DFT results

Crystal & Space group & Case & experimental value & Method & Remark & Surface energy [J/m^2] \\
\hline
vanadium niobium tantalum carbide V$_{2}$NbTa$_{2}$C$_{5}$ & Immm & (010) slab, 6.6 Å film & - & rev-vdW-DF2 & doubtful: it includes the strain energy of another functional's geometry & 1.83 \\
(001) Ba1 S3 Se1 surface & P2$_{1}$/m & 13.6 Å film & - & PBE+D3 & doubtful: it includes the strain energy of another functional's geometry & 0.28 \\
silver copper sulfide AgCuS$_{2}$ & P2$_{1}$/c & (010) slab, 9.5 Å film & - & PBE+D3(BJ) & doubtful: it includes the strain energy of another functional's geometry & 1.05 \\
(111) Cu3Au-type PtNi$_{3}$ surface & - & 6.3 Å film & - & PET-OMat-S (machine-learned potential) & - & 1.85 \\
(100) As1 Ga3 Sb2 surface & I-4m2 & 8.5 Å film & - & PET-OMat-S (machine-learned potential) & - & 0.45 \\
(110) B1 Ca3 N3 surface & P4/mmm & 7.6 Å film & - & GGA-PBE & - & 0.58 \\
(010) aluminum orthoniobate surface & Cmmm & 6.5 Å film & - & GGA-PBE & doubtful: it includes the strain energy of another functional's geometry & 0.19 \\
BaH2 & Pnma & (010) surface, 8.2 Å film & - & r²SCAN & - & 0.52 \\
(001) Pt2Mo-type VNi$_{2}$ surface & - & 11.3 Å film & - & SevenNet-l3i5 (machine-learned potential) & - & 2.62 \\
(110) ordered Hf$_{0.5}$Ti$_{0.5}$N surface & P4/mmm & 8.8 Å film & - & GGA-PBEsol & - & 1.61 \\
hcp Hf & P63/mmc & (10-10) surface, 8.2 Å film & - & GGA-PBE & doubtful: it includes the strain energy of another functional's geometry & 1.85 \\
Al & Fm-3m & (111) surface, 13.8 Å film & Al (Fm-3m): mean surface energy = 0.98 J/m² (solid-vapor surface) & DFT-LDA & doubtful: it includes the strain energy of another functional's geometry & 1.00 \\
(11-20) ordered InP$_{0.5}$Sb$_{0.5}$ surface & P3m1 & 6.6 Å film & - & RPBE & doubtful: it includes the strain energy of another functional's geometry & 0.27 \\
cadmium indium aluminum oxide CdInAlO$_{4}$ & R3m & (11-20) slab, 6.7 Å film & - & GGA-PBEsol & doubtful: it includes the strain energy of another functional's geometry & 1.08 \\
(10-10) L11 NiCu surface & - & 5.0 Å film & - & PET-OMat-S (machine-learned potential) & - & 2.07 \\
sylvite (muriate of potash) & - & (110) slab, 6.8 Å film & KCl (Fm-3m): surface energy = 0.11 J/m² (298 K) & SevenNet-0 (machine-learned potential) & - & 0.30 \\
(110) niobium monoarsenide surface & I4$_{1}$md & 4.9 Å film & - & GGA-PBE & doubtful: it includes the strain energy of another functional's geometry & 1.44 \\
AgZr2 & I4/mmm & (001) surface, 18.2 Å film & - & GGA-PBE & - & 2.28 \\
(0001) corundum-type diindium trioxide surface & - & 4.8 Å film & - & GGA-PBEsol & - & 1.25 \\
(010) titanium monosilicide surface & Cmmm & 12.7 Å film & - & GGA-PBE & - & 1.12 \\
β-Si3N4 & P63/m & (0001) surface, 5.8 Å film & Si3N4 (phase not stated): mean surface energy = 1.8 J/m² (powder, clean, not oxidised) & PBEsol+D3(BJ) & doubtful: it includes the strain energy of another functional's geometry & 3.12 \\
titanium tantalum carbide TiTaC & P3m1 & (11-20) slab, 9.2 Å film & - & r²SCAN & - & 3.18 \\
TaZrCN & P4/mmm & (110) surface, 4.5 Å film & - & PET-MAD-S 1.6 (machine-learned potential) & - & 1.63 \\
NiSbS & P213 & (001) surface, 11.7 Å film & - & GGA-PBE & doubtful: it includes the strain energy of another functional's geometry & 0.48 \\